| formula | symmetry | system | theory | remark | result |
|---|---|---|---|---|---|
| cubic yttrium sesquioxide | - | aluminum replacing yttrium (Al_Y), Y site, CN = 6 (O), d_avg = 2.28 Å, M = 0 μB (q = 0), 1 μB (q = -1) | HISS | - | ΔQ (0/-1) 2.74 amu^½ Å; max. atomic displacement, 0/-1 0.14 Å |
| α-aluminum(III) oxide | R-3c | platinum at an interstitial site (Pt_i), net magnetization 1 μB (q = +1), 0 μB (q = 0) | HISS | - | ΔQ (+1/0) 12.50 amu^½ Å; max. atomic displacement, +1/0 0.79 Å |
| diamond cubic elemental silicon | - | arsenic–silicon defect pair (As_Si–Si_i), net magnetization 0 μB (q = +3), 1 μB (q = +2) | r²SCAN | one charge is never the lowest (negative U); the pair isn't bound at some charges; one charge would lose its carrier to a band | ΔQ (+3/+2) 2.70 amu^½ Å; max. atomic displacement, +3/+2 0.46 Å |
| alpha-quartz SiO2 | P3221 | interstitial B, net spin 1 μB at charge +2 and 0 μB at charge +1, in a metastable form at charge +1 | HSE06 | one charge is never the lowest (negative U) | ΔQ (+2/+1) 6.79 amu^½ Å; max. atomic displacement, +2/+1 0.73 Å |
| cubic gallium monoarsenide | - | gallium–hydrogen defect pair (Ga_As–H_i), net magnetization 0 μB (q = +1), 1 μB (q = 0) | r²SCAN | the spin is unsure | ΔQ (+1/0) 1.49 amu^½ Å; max. atomic displacement, +1/0 0.09 Å |
| 4H-SiC | P63mc | Si on C's site next to interstitial O, on the quasi-cubic site of C, net spin 1 μB at charge +1 and 0 μB at charge 0 | r²SCAN | one charge is never the lowest (negative U) | ΔQ (+1/0) 2.10 amu^½ Å; max. atomic displacement, +1/0 0.23 Å |
| interstitial O near the interface of Al2O3 on cation-terminated In0.5Ga0.5As(001) | - | 6.0 Å into the In0.5Ga0.5As from interface 2, the lower cation-terminated (001) face of In0.5Ga0.5As against Al2O3, bonded to 1 As + 1 Ga + 1 In at charge +2, bonded to 2 Ga + 2 In at charge -2 | HSE06 | one site in one model; one charge is only metastable; its depth differs with its charge; this method missed its lab check; includes rebonding | ΔQ (0/-2) 16.1 amu^½ Å |
| rutile titanium(IV) oxide | - | ruthenium replacing titanium (Ru_Ti), net magnetization 1 μB (q = +3), 2 μB (q = +2) | r²SCAN | depends on the cell's size | ΔQ (+3/+2) 2.16 amu^½ Å; max. atomic displacement, +3/+2 0.10 Å |
| tin on the silicon site near the Si4O5N2/silicon(001) interface | - | at a depth of 1.2 Å in amorphous Si4O5N2 from interface 2, with 1 N and 3 O nearest neighbors | HSE06 | one site in one model; one charge is only metastable; includes a wider rearrangement of the stack; this method missed its lab check; includes rebonding | ΔQ (0/-2) 7.4 amu^½ Å |
| baddeleyite-type hafnium(IV) oxide | - | scandium–vacancy defect pair (Sc_Hf–V_O), oxygen site having 3 hafnium neighbours, mean distance 2.08 Å, excess of spin-up over spin-down worth 0 μB at charge +1 and 1 μB at charge 0, charge 0 relaxed to a metastable form | HSE06 | - | ΔQ (+1/0) 3.30 amu^½ Å; max. atomic displacement, +1/0 0.25 Å |
| rhombohedral lanthanum aluminium oxide | - | magnesium replacing aluminum (Mg_Al), net magnetization 2 μB (q = +1), 1 μB (q = 0) | HSE06 | - | ΔQ (+1/0) 2.73 amu^½ Å; max. atomic displacement, +1/0 0.18 Å |
| bixbyite diindium trioxide | - | tellurium replacing oxygen (Te_O), net magnetization 0 μB (q = +2), 1 μB (q = +1) | DD-r²SCAN | one charge is never the lowest (negative U) | ΔQ (+2/+1) 3.74 amu^½ Å; max. atomic displacement, +2/+1 0.21 Å |
| zinc-blende SiGe | F-43m | Cu on Si's site, an ordered alloy, net spin 1 μB at charge -2 and 0 μB at charge -3 | DD-r²SCAN | - | ΔQ (-2/-3) 1.99 amu^½ Å; max. atomic displacement, -2/-3 0.08 Å |
| wurtzite aluminium nitride | P63mc | strontium replacing aluminum (Sr_Al), net magnetization 1 μB (q = 0), 0 μB (q = -1) | HSE06 | - | ΔQ (0/-1) 2.19 amu^½ Å; max. atomic displacement, 0/-1 0.17 Å |
| interstitial O near the HfO2/Ge(001) interface | - | 1.1 Å into the Ge from interface 1, the upper (001) face of Ge against HfO2, bonded to 2 Ge at charge +2, bonded to 1 Ge + 1 Hf at charge -2 | HSE06 | one site in one model; includes a wider rearrangement of the stack; not converged with the cell's size; this method missed its lab check; includes rebonding | ΔQ (+2/0) 12.7 amu^½ Å |
| hexagonal gallium mononitride | - | calcium–cadmium defect pair (Ca_Ga–Cd_Ga), net magnetization 0 μB (q = 0), 1 μB (q = -1) | HSE06 | the spin is unsure; may be a broken-symmetry spin state | ΔQ (0/-1) 2.01 amu^½ Å; max. atomic displacement, 0/-1 0.16 Å |